Ga₂₀Ag₃LiS₃₂ (I4̄2m) by HSE06 → calculated Eg (with SOC) 2.39 eV, mass per unit volume 3.70 g cm⁻³, energy above the lowest-energy combination of other phases 5 meV atom⁻¹
Zn₁₅PbBa₈O₂₄ (Fmm2) by r²SCANh → calculated Eg (with SOC) 2.40 eV, mass per unit volume 6.79 g cm⁻³, energy above the lowest-energy combination of other phases 66 meV atom⁻¹
Ga₁₆Zn₇PbGe₈N₃₂ (I4̄2m) by r²SCANh → calculated Eg (with SOC) 1.23 eV, mass per unit volume 6.34 g cm⁻³, energy above the lowest-energy combination of other phases 62 meV atom⁻¹
Ba8BeSn7O16 (P1) by r²SCANh → calculated Eg (with SOC) 2.01 eV, mass per unit volume 5.86 g cm⁻³, energy above the lowest-energy combination of other phases 104 meV atom⁻¹